Relaxed structures from a DFT study of the reaction SiHCl3* → SiHCl2* + Cl* on Ni/Si-terminated NiSi(111) precovered with 8.6 CO per nm²

They can include metastable forms and reference structures, such as a clean host or a free molecule. Learned potentials proposed many of the starting structures, and made any amorphous part.

A slab (C10Ni42O10Si48), relaxed in rev-vdW-DF2 with the first 51 atoms held:
110
Lattice="12.2077 0 0 -3.6401 9.4845 0 0 0 27.5" pbc="T T F"
Si 10.925 0.632 6
Si 5.643 3.794 6
Si 0.36 6.955 6
Ni 10.224 2.833 6.214
Ni 4.942 5.995 6.214
Ni -0.341 9.156 6.214
Si 5.426 0.475 6.349
Si 0.144 3.637 6.349
Si 7.069 6.798 6.349
Si 1.746 1.488 6.425
Si 8.671 4.65 6.425
Si 3.389 7.811 6.425
Ni 3.874 2.291 6.56
Ni -1.409 5.453 6.56
Ni 5.516 8.614 6.56
Si 8.455 1.331 6.774
Si 3.172 4.492 6.774
Si -2.11 7.654 6.774
Ni 6.365 2.25 7.511
Ni 1.083 5.412 7.511
Ni 8.008 8.573 7.511
Ni -0.119 1.743 7.78
Ni 6.806 4.905 7.78
Ni 1.523 8.066 7.78
Si 9.998 2.662 8.517
Si 4.716 5.824 8.517
Si -0.567 8.985 8.517
Ni 2.372 1.702 8.731
Ni 9.297 4.863 8.731
Ni 4.015 8.025 8.731
Si 6.102 0.357 8.942
Si 4.499 2.505 8.866
Si 0.82 3.518 8.942
Si -0.783 5.667 8.866
Si 7.745 6.68 8.942
Si 6.142 8.828 8.866
Ni 8.229 1.16 9.077
Ni 2.947 4.321 9.077
Ni -2.336 7.483 9.077
Si 0.603 0.2 9.291
Si 7.528 3.361 9.291
Si 2.246 6.522 9.291
Ni 10.721 1.119 10.028
Ni 5.438 4.28 10.028
Ni 0.156 7.441 10.028
Ni 4.236 0.612 10.296
Ni -1.046 3.773 10.296
Ni 5.879 6.934 10.296
Si 2.147 1.531 11.033
Si 9.072 4.692 11.033
Si 3.789 7.854 11.033
Ni 6.699 0.595 11.287
Ni 1.386 3.75 11.314
Ni 8.343 6.865 11.262
Si 8.862 1.374 11.36
Si 5.222 2.422 11.436
Si 3.57 4.545 11.376
Si -0.142 5.563 11.427
Si -1.711 7.682 11.405
Si 6.874 8.705 11.414
Ni 2.006 6.313 11.524
Ni 7.342 3.196 11.639
Ni -3.238 9.465 11.601
Si -0.287 2.216 11.844
Si 6.532 5.392 11.866
Si 1.344 8.522 11.853
Ni 3.321 2.622 12.643
Ni 9.809 3.095 12.594
Ni 5.005 8.893 12.627
Ni -0.735 9.465 12.555
Ni 4.403 6.281 12.706
Ni -2.049 5.777 12.805
Si 6.521 0.299 13.616
Ni 0.408 5.678 13.662
Si 1.029 0.433 13.816
Ni 5.989 2.583 13.814
Si 1.216 3.537 13.779
Si 8.268 6.544 13.846
Si 2.434 6.632 13.793
Si 9.566 1.133 13.861
Si 8.043 3.86 13.877
Si 4.243 4.3 13.945
Si -1.008 7.52 13.934
Ni 7.494 8.811 13.853
Si 3.998 1.211 14.236
Ni -0.535 2.044 14.224
Ni 6.239 5.35 14.325
Si 5.479 7.532 14.307
Ni 1.098 8.474 14.264
Si -1.32 4.299 14.368
C 8.118 0.102 14.544
C 2.855 3.214 14.612
C -1.908 8.739 15.243
O 3.189 2.115 15.453
C 9.305 3.875 15.52
O 4.693 8.529 15.469
C 6.286 2.329 15.554
C 7.378 8.839 15.634
C 8.747 6.419 15.704
C -0.333 2.153 16.015
C 6.046 5.343 16.109
C 1.249 8.427 16.055
O -1.84 8.871 16.432
O 9.111 3.512 16.638
O 6.387 2.115 16.68
O 9.016 6.463 16.822
O 7.356 8.861 16.786
O -0.099 2.283 17.128
O 5.906 5.345 17.249
O 1.417 8.379 17.187
